DFT results

O segregated at the Σ3 (112)[1-10] symmetric tilt grain boundary in fcc Ir, one segregated atom for every 0.72 nm² of boundary by r2SCAN meta-GGA (remark: not checked against measurements) => free-surface segregation energy from a substitutional site in bulk Ir (negative if bound) (solute left where the cleavage finds it) -3.56 eV